Crystal  Space group  System  Functional  Result  expt.
Pt4Bi7Sb  R3  applied [1-100]–[11-20] shear of +1.8%  DFT-PBE  average DOS within approximately ±0.4 eV of the Fermi level 0.388 states/eV per atom; E_strain 0.788 meV/atom; shear component of the stress tensor 0.510 GPa  -
MgZnO2  P3m1  P3m1 configuration, 17% heteroatomic pairs  r2SCANh+D4  computed band-gap energy 2.74 eV  Mg0.5Zn0.5O (alloy): band gap 4.5 eV (film)